1. Pd₆Ge₂Si in #143, As dopant on a Ge site (As_{Ge}) (9-fold site), 1 out of 6: PET-MAD-S 1.6 (machine-learned potential) substitution energy 0.3 eV
2. Ba3SrNb2O9 in P-3m1, La substituting for Ba (12-fold site), 1 in 6: PET-OMat-S (machine-learned potential) substitution energy -0.1 eV
3. W₃MoSi₈ in #10, Mn dopant on a W site (Mn_{W}) (site 1 of 2), 1 out of 6: DFT (PBEsol) substitution energy 0.4 eV
4. thenardite (disodium sulfate), F dopant on an O site (F_{O}), 1 out of 16: r2SCAN+rVV10 (remark: doubtful: it includes the strain energy of another functional's geometry) substitution energy 1.0 eV
5. P (elemental phosphorus) in #64, Se substitutional (Se_{P}), 1 out of 24: PBEsol+D3(BJ) (remark: doubtful: it includes the strain energy of another functional's geometry) substitution energy 0.6 eV
6. Li₂Cr₃TeO₈ in #166, In dopant on a Cr site (In_{Cr}), 1 out of 6: DFT (PBEsol) substitution energy 1.4 eV
7. Ga₄TeSe₃ in #156, Br dopant on a Se site (Br_{Se}) (site 2 of 3), 1 out of 12: r2SCAN+SOC (remark: doubtful: it includes the strain energy of another functional's geometry) substitution energy 1.2 eV
8. HfSiO in #129, Se dopant on an O site (Se_{O}), 1 out of 8: DFT (PBE) (remark: doubtful: it includes the strain energy of another functional's geometry) substitution energy 3.7 eV